{"compound": "reduced-density amorphous InGaZnO₄ (ρ = 4.75 g cm⁻³)", "system": "Ga atom (neighbours O at 1.82, 1.86, 1.87 and 1.89 Å; nearest metal In at 2.96 Å; 2.83 Å from the defect) at interstitial H (charge +1; as a hydroxyl; nearest metals In at 2.6 Å, In at 2.6 Å, Ga at 2.8 Å, Zn at 3.4 Å and In at 3.5 Å)", "method": "r²SCAN ΔSCF", "remark": "not checked against measurements; a learned potential made the glass; without the cell's charged background, about 0.2 eV higher per unit of positive charge", "Ga 2p BE shift vs. mean Ga BE of the defect-free film [eV]": 0.19}